Calculated properties

At the HISS level, Sb2CrO2S3 [I4/mmm, #139] (spins alternating (101) planes) shows a net magnetic moment μ of 0.00 μ_B/atom. At the r2SCAN meta-GGA level, AlCo2 [P6_3/mmc, #194] (on the lattice of Pd2Al) shows a net magnetic moment μ of 1.15 μ_B/atom. According to GGA-PBEsol, nickel(III) oxide [Ia-3, #206] (remark: doubtful: two programs disagree under PBEsol) has a net magnetic moment μ of 0.06 μ_B/atom. According to optB88-vdW, NiRuSi [P4/nmm, #129] has a net magnetic moment μ of 0.23 μ_B/atom. According to HISS, ZnMnSrP [P4/nmm, #129] has a net magnetic moment μ of 1.18 μ_B/atom. At the PBEsol+SOC level, Al3Fe4Ge [P4/mmm, #123] shows a net magnetic moment μ of 0.22 μ_B/atom. At the GGA-PBEsol level, Ni3Mg5O8 [R-3m, #166] (spins parallel) shows a net magnetic moment μ of 0.38 μ_B/atom. At the GGA-PBEsol level, FeScBa2O6 [P4/mmm, #123] (spins up-up-down) shows a net magnetic moment μ of 0.13 μ_B/atom. At the r2SCAN meta-GGA level, chromium(II) sulfide [P6_3/mmc, #194] (remark: not the ground state) shows a net magnetic moment μ of 1.99 μ_B/atom. According to HSE12, Ni4PtRh5 [P3m1, #156] (remark: doubtful: the cells may be in different spin or electronic states, so their differences needn't come from the stated change) has a net magnetic moment μ of 0.86 μ_B/atom. At the r2SCAN meta-GGA level, Al4Ir3Co2 [Pmmm, #47] (on the lattice of Co2Cu3Al4) shows a net magnetic moment μ of 0.45 μ_B/atom. At the GGA-PBEsol level, SnNd2LaO [P4/mmm, #123] (+1% biaxial strain in the (001) plane) (remark: doubtful: the cells may be in different spin or electronic states, so their differences needn't come from the stated change) shows a net magnetic moment μ of 1.60 μ_B/atom.